ordered Cs₁.₅K₀.₅TeO₄ (space group P-3m1) was studied in r2SCAN meta-GGA, where its m* of holes parallel to the (001) plane equals 19 m0 and its c-axis hole effective mass equals 7.7 m0. Cu₂ScYAs₄ (space group P4mm) was studied in r2SCAN meta-GGA, where its average atomic basin volume of yttrium from Bader analysis equals 14.8 Å3, its average atomic basin volume of scandium from Bader analysis equals 11.2 Å3, its average atomic basin volume of copper from Bader analysis equals 12.8 Å3 and its average atomic basin volume of arsenic from Bader analysis equals 22.7 Å3.